First-principles data

Compound, Symmetry, Theory, E_surf [J m⁻²]
Hf3Mo2Si4(010) slab, P212121, DFT (r2SCAN), 1.9